Simulation summary

| Compound | Symmetry | System | Theory | Result |
|---|---|---|---|---|
| Zr3Te2 | I4/mmm | Se substituting for Te, 1 in 10 | DFT-r2SCAN | density of states within about 0.4 eV of the Fermi level 0.581 states/eV per atom |
| La8Ir3Te4Se | R-3m, #166 | - | DFT-r2SCAN | density of states within about 0.4 eV of the Fermi level 0.697 states/eV per atom |
| Hf5VC2N4 | P3m1 | - | mBEEF | density of states within about 0.4 eV of the Fermi level 0.326 states/eV per atom |
| Ti2W2AlC3 | P-6m2, #187 | nitrogen substitutional on carbon (next to 6 Ti), 5.56% N substitution | r2SCAN+SOC | density of states within about 0.4 eV of the Fermi level 0.495 states/eV per atom |
| AlB2-type molybdenum diboride | - | potassium substitutional on molybdenum, site fraction 1/8 | rMS-RPBEl | density of states within about 0.4 eV of the Fermi level 0.437 states/eV per atom |
| Ir2Ni4GaSi | P-4m2, #115 | - | DFT-PBEsol | density of states within about 0.4 eV of the Fermi level 1.022 states/eV per atom; spin polarisation near the Fermi level -19.94 %; largest spin moment on one atom 0.477 μB |
| Co4Ni3Ag | P-4m2, #115 | - | DFT-PBEsol | density of states within about 0.4 eV of the Fermi level 1.134 states/eV per atom; spin polarisation near the Fermi level -63.22 %; largest spin moment on one atom 1.720 μB |
| SnZrS2Se2 | P-1, #2 | - | vdW-DF-C09 | density of states within about 0.4 eV of the Fermi level 0.219 states/eV per atom |